Formula & Space group & System & Method & Remark & Surface formation energy [J/m^2] \\
\hline
NaVO3 & R-3 & (11-26) surface & r²SCAN+rVV10 & - & 0.6 \\
tetragonal CaPt₂Be₂ & I4/mmm & (001)-oriented surface & r²SCAN & - & 1.2 \\
monoclinic BiO₂ & C2/c & (111)-oriented surface & r²SCAN+rVV10 & may be polar & 1.1 \\
tetragonal AgAu₂Ge₂Si₃P₆ & I4̄2m & (101)-oriented surface & r²SCAN & may be polar & 1.0 \\
Sc7Ti4N12 & P-1 & (013) surface & GGA-PBEsol & - & 1.3 \\
rhombohedral La₂RuOs₃ & R3̄m & (0001)-oriented surface & r²SCAN+rVV10 & - & 1.5 \\
orthorhombic Ta₂MoTcNi₂B₄ & Pmm2 & (001)-oriented surface, without spin polarization & r²SCAN & - & 3.5 \\
hexagonal Hf₁₂Ti₈Be₂Ga₅Sb₉ & P6̄2m & (0001)-oriented surface & GGA-PBEsol & - & 1.7 \\
hexagonal Ti₅Pt₃ & P6₃/mcm & (0001)-oriented surface & r²SCAN & - & 1.9 \\
FeAlGe & I4mm & (001) surface & r²SCAN & - & 1.3 \\
tetragonal ordered Ge₀.₂₅Si₀.₇₅C & I4̄2m & (116)-oriented surface & r²SCAN & may be polar & 3.4 \\
Zr3NbN2 & Amm2 & (001) surface & GGA-PBEsol & - & 2.4 \\
rhombohedral BaSr₃In₆Ga₂Ge₁₅ & R3 & (31̄2̄1)-oriented surface & r²SCAN & may be polar & 0.7 \\
rhombohedral Ta₃CN & R3m & (0001)-oriented surface & GGA-PBEsol & - & 2.3 \\
monoclinic RbVCl₆ & C2/c & (100)-oriented surface & r²SCAN+rVV10 & - & 0.2 \\
tetragonal Cs₂PdI₂Cl₄ & I4/mmm & (312)-oriented surface & r²SCAN+rVV10 & - & 0.3 \\
monoclinic NbO₂ & P2₁/c & (010)-oriented surface & r²SCAN+rVV10 & - & 1.4 \\
rhombohedral La₉Ce₃N₁₃ & R3 & (213̄1)-oriented surface & r²SCAN & - & 0.8 \\
alpha-GeTe & - & (123̄2)-oriented surface & r²SCAN+rVV10 & - & 0.5 \\
hexagonal Ti₂VMoC₄ & P6₃/mmc & (101̄1)-oriented surface & r²SCAN & - & 2.8 \\
orthorhombic SbTeI & Pnma & (101)-oriented surface & r²SCAN+D4 & - & 0.2 \\
monoclinic AgO & C2/m & (100)-oriented surface & r²SCAN & - & 0.3 \\
hexagonal V₃MoN₄ & P6₃/mmc & (101̄4)-oriented surface & r²SCAN & - & 2.6 \\
trigonal ordered Na₀.₅Li₀.₅Ga₃SnP₄ & P3m1 & (0001)-oriented surface & r²SCAN+rVV10 & - & 0.5 \\
rhombohedral PbLaGaTiO₆ & R3 & (022̄1)-oriented surface & r²SCAN & - & 0.9 \\
Ta5Nb2 & P6/mmm & (10-10) surface & r²SCAN & - & 2.5 \\
cubic Cs₂Si₂Te₂S₃ & P2₁3 & (201)-oriented surface & r²SCAN+rVV10 & - & 0.2 \\
monoclinic ordered TlPbZrTa₀.₅Nb₀.₅O₆ & Pm & (001)-oriented surface & r²SCAN & - & 0.9 \\
Rh3InBi2 & P-6m2 & (10-11) surface & r²SCAN+rVV10 & perhaps lowered by a distortion & 1.4 \\
L11 CoPt & R-3m & (01-15) surface & r²SCAN & - & 1.9 \\
Cs3Al3OSe5 & P-1 & (010) surface & r²SCAN & perhaps lowered by a distortion & 0.1 \\
hexagonal CrTaN₂ & P6₃/mmc & (213̄0)-oriented surface & GGA-PBEsol & - & 2.6 \\